First-principles data

MnPtCoAl (No. 216) by PBEsol+DMFT -> largest screened d-shell local moment in the paramagnetic phase 3.686 Bohr magnetons, maximum instantaneous local moment of a d shell 3.820 Bohr magnetons
C12H14N2O2Se4 (No. 14), fixed C12H14N2O2S4 cell by HSE06+D3 -> nearest-neighbor distance averaged over all atoms 1.238 Å, avg. 1NN shell distance (Se site) 1.839 Å
GaAl4N5 (No. 82), +3% strain along [110], no Poisson relaxation by PBEsol -> min. optical phonon freq. at Γ (imag. as negative) 239.1 cm⁻¹, average high-frequency dielectric constant 4.924, orientationally averaged refractive index in the long-wavelength limit 2.219
Cu2RhAl3 (No. 123) by AM05 -> ΔHf -0.49 eV atom⁻¹
Ag3In4 (No. 12) by r2SCAN -> density of electronic states g(E) within roughly 0.2 eV on either side of the Fermi level 0.407 states/eV per atom
Fe3NiSi4 (No. 146), at 7.5 GPa by PBEsol+DMFT -> largest screened d-shell local moment in the paramagnetic phase 0.386 Bohr magnetons, maximum instantaneous local moment of a d shell 1.623 Bohr magnetons, m*/m_band 1.494
UHg2 (No. 191), +2.4% (0001) biaxial strain by MACE-MPA-0 (machine-learned potential) (remark: without LO-TO splitting) -> maximum zone-center phonon frequency (no LO-TO splitting) 103 cm⁻¹
2H-VTe2 (No. 194) by AM05+SOC (remark: doubtful: it includes the strain energy of another functional's geometry) -> total energy relative to the octahedrally coordinated 1T polytype -15.60 meV atom⁻¹
Li2SnGeS4 (No. 8), -0.5% (100) biaxial strain by HSE06 -> calculated direct gap Eg,dir 2.881 eV, energy relative to the unstrained structure 0.712 meV atom⁻¹, half-trace of the in-plane stress tensor (compression negative) -0.417 GPa
Sr3Au6Zn3AlGa2 (No. 22), -1% (010) biaxial strain by r2SCAN -> average volume per atom 21.4 Å³/atom
Zr2C (No. 164) by LDA -> density of electronic states g(E) within roughly 0.2 eV on either side of the Fermi level 0.704 states/eV per atom, Fermi velocity averaged over the Fermi surface 2.871 10⁵ m/s
Ni5Cu7 (No. 156), +2.4% (0001) biaxial strain by r2SCAN -> density of electronic states g(E) within roughly 0.4 eV on either side of the Fermi level 0.742 states/eV per atom, largest atomic spin magnetic moment 0.696 Bohr magnetons
Mg2Pd6B (Fm-3m), -1.5% uniaxial strain along [110] by PBEsol -> density of electronic states g(E) within roughly 0.2 eV on either side of the Fermi level 0.389 states/eV per atom, energy relative to the unstrained structure 1.827 meV atom⁻¹, longitudinal stress in uniaxial tension (+) or compression (−) -2.693 GPa
TiZr3O8 (No. 115) by HSE06 -> calculated direct gap Eg,dir 3.877 eV
Ti3Ni3Ge2Si (No. 44) by optB88-vdW -> calculated direct gap Eg,dir 0.809 eV
Ba5Se2I6 (No. 12) by LDA -> calculated direct gap Eg,dir 2.280 eV